Simulation summary

When Li_i at the P-terminated core of the 30° Shockley partial in gallium monophosphide (GaP) (#216) (Burgers vector 1/6⟨112⟩, line along ⟨110⟩, glide plane (111), core structure: glide set, with its core atoms paired along the line, one defect per 15.4 Å of line) is calculated with r²SCAN, the dNN(Li) at the dislocation core, q = -1 is 2.49 Å, the net atomic charge of Li at the dislocation core from Löwdin population analysis, charge state -1 is 0.77 e, the distance r from the core center, most stable site, charge state -1 is 1.1 Å and the ΔV/V (Voronoi) of its most favorable site in the clean core (q = -1) is 2.1 %.
When a C atom (in C2H3O2; bonded to 2 O and C) of reacted acetic acid (split into C2H3O2 (on Al) and H (on O)) on bare amorphous Al2O3 (coverage 0.90 per nm²) is calculated with r²SCAN+rVV10 (remark: one small patch, and a learned potential made the glass; other products may be lower), the minimum C–O bond length is 1.23 Å, the largest bond length d(C–O) is 1.31 Å, the d(C–C) is 1.50 Å and the height along the surface normal, measured from the adsorbate-free slab's topmost heavy atom is 2.6 Å.
When CH₃C(CH₃)NC(CH₂)NCH(CH₂)CH₂* dissociation to CH₃C(CH₂)NC(CH₂)NCH(CH₂)CH₂* and H* on NiSi(010) with mixed Ni/Si termination (indexed with b < a < c) is calculated with r²SCAN+rVV10//rev-vdW-DF2 (remark: not checked against measurements), the ΔE of reaction with adsorbates at infinite separation is -0.83 eV.
When an O atom (neighbours Ga at 1.93 Å (which has 3 O), Ga at 1.97 Å (4 O), Zn at 2.10 Å (5 O), In at 2.27 Å (5 O); 2.87 Å from the defect) at an O vacancy (charge 0; the missing O was bonded to 2 Ga and 1 Zn; nearest metals Ga at 1.5 Å, Ga at 1.5 Å, Zn at 2.0 Å, Ga at 2.9 Å and Zn at 3.5 Å) in amorphous indium gallium zinc oxide with an atomic ratio of In:Ga:Zn = 1:3:2 (spectral broadening 1 eV, measured ZnO peak used as the energy calibration standard) is calculated with r²SCAN with a full core hole (remark: not checked against measurements; a learned potential made the glass), the O K-edge absorption cross section at the 1st of 3 peaks is 0.94 Mb, the oxygen K-edge photoabsorption cross section at peak 2 of 3 is 1.07 Mb and the oxygen K-edge X-ray absorption cross section at peak 3 of 3 is 0.89 Mb.
When perovskite SrZrO3 with 1 C for Zr in 8 formula units (stress-free, space group P1, pseudocubic axes a ≤ b ≤ c, single domain at 0 K and fixed strain) is calculated with GGA-PBEsol (remark: the same calculation in r2SCAN+rVV10 missed its lab check), the ⟨εs⟩ is 29.1, the total (electronic + ionic) dielectric constant along a is 27.8, the b-axis static k value is 29.5 and the total (ionic + electronic) dielectric constant in the c direction is 29.9.
We ran r²SCAN on O-site N near the a-SiO₂/a-InGaZnO₄ interface (mixed Ga/In/Zn coordination (1/1/1), 2.5 Å inside a-InGaZnO₄ from interface 1) (remark: one site in one model; the glass itself may hold the carrier; includes a wider rearrangement of the stack; not converged with the cell's size; an unsure charge correction; its depth differs with its charge; the same calculation in HSE06 missed its lab check) and found that its +5/+2 trap level above the valence band edge of amorphous InGaZnO₄ is 0.78 eV.
We ran PBEsol on HSE06 geometries on S incorporated on the As sublattice paired with a Ga monovacancy in gallium monoarsenide (GaAs) (charge -1, spin 1/2, about Cs symmetry, nucleus: As with 4 Ga at 2.45 to 2.47 Å, 4.16 Å from the atom with the most spin, mean of 2 alike) (remark: rough, as it's sensitive to the k-mesh) and found that its arsenic-75 quadrupolar coupling constant CQ is -5.74 MHz.
We ran DD-RSH-CAM on interstitial Ta in GaAl3P4 (P-43m) (an ordered alloy) (remark: a lower state may be missing; a charge may not be stable; this method missed its lab check) and found that its max. stable charge state q is 3 e and its lowest thermodynamically stable charge state is -1 e.
We ran r²SCAN+rVV10 on the reaction Cl* + SiH3* → SiH3Cl (ligand's removal by a reducing agent's fragment; following SiH3Cl → SiH3* + Cl*; the grafted Si is bonded to three Cu of the surface) on clean copper (111) surface (0.88 nm² slab cell) and found that its ΔZPE‡ is 0.00 eV and its zero-point correction to ΔE_rxn, to the separated products is 0.05 eV.
We ran HSE06-D3(BJ)//r²SCAN+rVV10 with a CCSD(T) cluster correction on the reaction O-BCl(OH)* + H2O → O-B(OH)2* + HCl (co-reactant's ligand exchange; following O-H* + BCl3 → O-BCl2* + HCl and then O-BCl2* + H2O → O-BCl(OH)* + HCl; the grafted B is bonded to one O of the surface) on (101) face of α-cristobalite (SiO₂) bearing 4.9 single silanols (≡Si–OH) per square nanometre (periodic cell with a 1.63 nm² cross section) (remark: r2SCAN+rVV10 missed its lab check on barriers) and found that its intrinsic activation energy (adsorbed state to transition state) is 0.74 eV, its ΔE‡ relative to separated reactants is 0.00 eV, its backward activation energy from the adsorbed product complex is 0.75 eV and its overall Ea (max. rise from any state to a later state, incl. desorption) is 0.74 eV.
When an O atom (bonded to 2 In and 1 Ga; 3.45 Å from the defect) at an O vacancy holding one H (charge -1; as H on metal; the missing O was bonded to 1 In and 2 Ga; nearest metals Ga at 2.0 Å, Ga at 2.2 Å, In at 2.3 Å, In at 2.8 Å and In at 3.5 Å) in a-In-Ga-O (cation ratio In:Ga = 1:1) is calculated with r²SCAN (remark: such values missed their lab check; a learned potential made the glass; metals trap two of the electrons, and in HSE06 such forms are almost never as stable as charge +1; includes a lasting rearrangement of the glass), the C_Q(¹⁷O) is -4.42 MHz and the EFG asymmetry parameter η is 0.76.
We ran binary-encounter-Bethe (BEB) theory on Hartree-Fock orbitals with an ωB97M-V threshold on gaseous Fe(CO)2 (name: dicarbonyliron) (remark: not checked against measurements) and found that its total electron ionization cross section at 8 eV is 0.272 Å², its total electron ionization cross section at 10 eV is 0.741 Å², its total electron ionization cross section at 12 eV is 1.18 Å² and its total electron ionization cross section at 15 eV is 1.73 Å².
We ran ωB97M-V/SMD//B3LYP-D4 on the aqueous cleavage of the Si-Si bond of SiH(OSiH3)(SiH3)-SiH3 (a cluster model of silicon's native oxide) by HF with H3O⁺ (3 further explicit waters, etchant at 1 mol/L, its parts already together, direct path with no adduct) (remark: this method missed its lab check) and found that its ΔE‡_elec(gas) contribution to ΔG‡ (25 °C) is 124.0 kJ mol⁻¹, its continuum solvation contribution to the Gibbs energy of activation at 25 °C is -74.5 kJ mol⁻¹, its ΔZPE term of the free-energy barrier ΔG‡ at 25 °C is 16.9 kJ mol⁻¹, its thermal correction to ΔH‡ at 25 °C (ZPE not included) is -2.9 kJ mol⁻¹ and its entropic contribution (−TΔS‡) to the Gibbs free energy of activation at 25 °C is 63.2 kJ mol⁻¹.
When ZnS in the NaCl (B1) structure containing 50% calcium on the metal sites (no applied stress, one SQS realization with cell contents Zn₂₄Ca₂₄S₄₈) is calculated with r²SCAN+rVV10 (remark: not checked against measurements), the lattice parameter a is 5.442 Å.
When a rearranged form of bare monoclinic ZrO2(001), after replacing 2.8 O per nm² by S (1.07 nm² cell) is calculated with HSE06//r²SCAN+rVV10, the VBM of the upper half of the slab vs. vacuum is -7.58 eV and the LUMO level of the upper half of the slab relative to vacuum is -3.84 eV.
When V_O near the a-HfO₂/a-In₂O₃ interface (layer: amorphous In₂O₃, distance from interface 1: 5.0 Å, bonded atoms: 4 In) is calculated with HSE06 (remark: one site in one model; one charge is only metastable; the defect moves or rebonds away from this site; not converged with the cell's size; a lower structure may be missing; this method missed its lab check), the +2/0 trap level above the valence band edge of amorphous In₂O₃ is 3.15 eV, the thermodynamic transition level (+2/0), energy below the conduction band minimum of amorphous In₂O₃ is -1.11 eV, the +2/0 trap level above the valence band edge of amorphous HfO₂ is 3.36 eV and the thermodynamic transition level (+2/0), energy below the conduction band minimum of amorphous HfO₂ is 2.19 eV.